Simulation summary

formula	symmetry	system	theory	remark	result
monoclinic HfO2	P21/c	Sr on Hf's site next to Ta on Hf's site, charge 0, spin 1/2, about C1 symmetry, nucleus: O with 1 O at 2.08 Å and 4 Hf at 2.19 to 2.46 Å, 2.08 Å from the atom with the most spin	DFT-HSE06	-	PAW-sphere p spin population of the atom 0.362 electrons
solid Nb(C5H15N2Si)2(NtBu)(NMe2) (C5H15N2Si has SMILES CN(C)[N-][Si](C)(C)C)	-	molecular crystal, space group P21/c, 4 formula units per primitive cell, hypothetical packing copied from the Ta analogue	rev-vdW-DF2	-	mean distance between bonded niobium and nitrogen atoms 2.105 Å; intermolecular d_min(C···H) 2.66 Å; min. intermol. H-H dist. 2.24 Å; min. intermol. C-C dist. 3.63 Å
gas-phase dissociation Si(CH2SiMe3)Cl3 → Si(CH2SiMe3)Cl2 + Cl	-	-	CCSD(T)//ωB97X-D3(BJ)	not checked against measurements	bond dissociation energy D_0 4.78 eV
cubic Al4Sb3As	P-43m	H substituting for As (H_As), an ordered alloy	r2SCAN+rVV10	-	unpaired electron number in the q = +2 state 0.0; unpaired electron number in the q = 0 state 0.0; unpaired electron number in the q = -1 state 1; unpaired electron number in the q = -2 state 0.0; μ_H in the PAW sphere at defect charge state q = -1 0.00 μ_B
wurtzite ZnO	P63mc	Si on Zn's site next to interstitial H, net spin 1 μB at charge +2 and 0 μB at charge +1	DFT-HSE06	one charge is never the lowest (negative U); the pair isn't bound at some charges	ΔQ (+2/+1) 2.71 amu^½ Å; maximum displacement of any atom between the q = +2 and q = +1 geometries 0.52 Å
MFM capacitor at V = 0 (film: Pca21 Hf0.5Zr0.5O2 (001), both electrodes: IrO2 (100) with O termination)	-	8 cation planes thick, ordered alloy, rutile IrO2 strained to fit the film, abrupt single-domain model, polarization counted from cubic fluorite, with 1/2 O added and 1/2 H added for each outermost cation at its top interface, polarized toward the top interface, planes counted from the interface that the polarization points away from	r2SCAN+rVV10	not checked against measurements	average atoms-in-molecules (AIM) charge per cation in cation layer 1 2.66 e; average atoms-in-molecules (AIM) charge per cation in cation layer 2 2.67 e; average atoms-in-molecules (AIM) charge per cation in cation layer 3 2.67 e; average atoms-in-molecules (AIM) charge per cation in cation layer 4 2.67 e; average atoms-in-molecules (AIM) charge per cation in cation layer 5 2.67 e; average atoms-in-molecules (AIM) charge per cation in cation layer 6 2.67 e
Al,V-codoped polar orthorhombic HfO2 (Pca2₁) with 9.38% Al and 9.38% V on the cation sites	-	stress-free, one quasi-random Hf26Al3V3O64 cell	DFT (LDA)	not checked against measurements	Hill bulk modulus, BH 200 GPa; Hill average of the shear modulus, μH 81 GPa
wurtzite GaN	P63mc	F on N's site next to Li on Ga's site, charge 0, atom: Li with 3 N at 1.96 to 1.98 Å and 1 F at 2.23 Å, part of the defect	DFT-r2SCAN	-	QTAIM atomic charge of Li in the ground state 0.84 e
the transition state of the gas-phase protolysis ZrCl4 + CH3SH → Zr(CH3S)Cl3 + HCl	-	singlet path	ωB97X-D3(BJ)	-	interatomic distance R(H-Cl) of the incipient bond 1.39 Å; Mayer bond order of the developing hydrogen–chlorine bond 0.68
β-phase Si3N4 (0001) surface functionalized with NH2 at 6.0 groups/nm² and NH at 6.0 groups/nm²	-	etch step (*N)2GeF2 + HCl(g) → (*N)GeClF2 + *NH (HCl breaking the Ge-N back bond; once the site has reacted with 1 HF; Ge in place of the reacting Si atom; the site also has a dative bond to *NH2), 1.50 nm² cell	r2SCAN+rVV10	a proton is already shared or passed in the adsorbed state	zero-point energy correction to the adsorption energy prior to reaction 0.16 eV
SiH3SiHSiH3 on CH3-covered C54 TiSi2(111) (Si-terminated, initially 10.3 CH3/nm²)	-	1.36 nm² cell	RPBE//rev-vdW-DF2	the same calculation in rev-vdW-DF2 missed its lab check on clean surfaces; the surface itself rearranges; the layer has a lower arrangement that the search missed; may include a further rebuilding of the surface	formation energy relative to SiH4(g) and H2(g) 1.81 eV
boron atom adsorbed on the Si termination of PtSi(011)	-	axes b < a < c, 1.3 B atoms/nm², most stable site	rev-vdW-DF2	metastable, as a structure with a displaced host atom lies lower	B height above the topmost atoms of the clean surface 0.64 Å; shortest d(B–Si) 1.92 Å; shortest d(B–Pt) 2.29 Å; Bader charge of the boron atom -0.92 e